Au3Pt(11-20) surface (P-6m2, No. 187), 4.2 Å film
functional: hybrid DFT (HSE06)
calculated energy gap: 0.00 eV

In3Pd2Ca3Ge (P31m, No. 157), neutral antisite In on the Ca sublattice (In_{Ca}), 27-atom cell, from the pure elements
functional: MACE-MPA-0 (machine-learned potential)
ΔEf: 1.20 eV

Ga7P3AsSb3 (Cm, No. 8)
functional: hybrid DFT (HSE06)
calculated highest occupied to lowest unoccupied eigenvalue gap: 0.077 eV

VB2, (10-11) film, about 8 Å thick, with Ta for the outermost V
functional: DFT-PBEsol
work function Φ: 4.44 eV

NbAu2 (I4/mmm)
functional: DFT-PBEsol
lowest zone-centre optic mode frequency (negative when imaginary): 82.99 cm^-1

CsAuNH3 (C2/c), Ba substituting for Cs, 1 in 8
functional: hybrid DFT (HSE06)
remark: doubtful: the run may have ended in a false, metastable or unconverged electronic or spin state
calculated largest energy gap near the Fermi level: 0.494 eV
total magnetization of the cell: 0.253 μ_B
maximum local spin moment: 0.002 μ_B

ZrP2O6F2 (P-3m1), sheet, 2 layers
functional: rVV10
cleaving energy: 0.29 J/m²

Pt7Sn (Fm-3m), Ni substituting for Pt (next to 12 Pt), 1 in 28
functional: DFT (r2SCAN)
near-Fermi-level density of states (DOS, window half-width ≈ 0.4 eV): 0.923 states/eV per atom
spin polarisation of the electronic states near the Fermi level: -8.62 %
maximum local spin moment: 1.189 μ_B

MoRu4Ni3 (Pmm2)
functional: DFT (r2SCAN)
B0: 280 GPa

β-CrRbCl3(100) surface, 6.0 Å film
functional: AM05
remark: not the ground state
total magnetic moment per atom: 0.80 Bohr magnetons per atom

VLa2MgO6(11-20) surface (R-3, No. 148), 8.3 Å film
functional: DFT (r2SCAN)
total magnetic moment per atom: 0.10 Bohr magnetons per atom

Al2Ga4InP7 (R3m, No. 160), neutral antisite Ga on the P sublattice (Ga_{P}) (site 4 of 7), 42-atom cell, from the pure elements
functional: N12
remark: doubtful: it includes the strain energy of another functional's geometry
ΔEf: 3.02 eV

Sn2GeSe3 (P3m1)
functional: DFT (r2SCAN)
remark: doubtful
hole eff. mass (directional harmonic avg.): 0.233 m0

GaZn5Ca6 (Cmmm, No. 65)
functional: DFT (r2SCAN)
near-Fermi-level density of states (DOS, window half-width ≈ 0.4 eV): 0.572 states/eV per atom

Zr2TiAl (Fm-3m), (110) surface, 9.5 Å film
functional: DFT (LDA)
near-Fermi-level density of states (DOS, window half-width ≈ 0.2 eV): 1.725 states/eV per atom
spin polarisation of the electronic states near the Fermi level: 1.61 %
maximum local spin moment: 0.668 μ_B

BiSnIn (P3m1, No. 156), neutral missing Bi atom (v_{Bi}), 27-atom cell
functional: DFT (LDA)
near-Fermi-level density of states (DOS, window half-width ≈ 0.4 eV): 0.535 states/eV per atom